Computed values

Calculations on a neutral H_i center in SnSiC2 (No. 156) (32-atom cell, from the pure elements) with DFT-r2SCAN (remark: doubtful: it includes the strain energy of another functional's geometry) yield an energy of formation of 2.58 eV.

With DFT-r2SCAN, we obtain for a neutral Va_La center (site 3 of 3) in La3LuO6 (No. 8) (30-atom cell, from the pure elements) (remark: doubtful: it includes the strain energy of another functional's geometry) an energy of formation of 12.73 eV.

Calculations on a neutral C vacancy (site 2 of 2) in C (R-3m) (36-atom cell, from the pure elements) with rVV10 yield an energy of formation of 7.66 eV.

Calculations on a neutral Sn-on-Si antisite (site 4 of 8) in Sn3GeSi8 (Cm) (36-atom cell, from the pure elements) with DFT-PBEsol yield an energy of formation of -0.04 eV.